Compound, Space group, Case, Theory, Result
α-Si3N4, -, Au in an interstitial position, DD-RSH-CAM, "d_min(Au–N), q = +1 2.24 Å; d_min(Au–N), q = 0 2.41 Å; d_min(Au–N), q = -1 2.63 Å; d_min(Au–Si), q = -3 2.48 Å; d_min(Au–Si), q = -5 2.53 Å"
wurtzite GaN, "P63mc, hexagonal", Au at the Ga position, HSE, "d_min(Au–N), q = +1 2.11 Å; displacement of Au from the lattice site in charge state +1 0.02 Å; d_min(Au–N), q = 0 2.10 Å; displacement of Au from the lattice site in charge state 0 0.21 Å; d_min(Au–N), q = -1 2.08 Å; displacement of Au from the lattice site in charge state -1 0.33 Å"